{"compound": "orthorhombic Pb2Si5N8", "space_group": "Pmn21, no. 31", "method": "r2SCAN, averaged at 300 K", "mean hole mass [mₑ]": 2.54}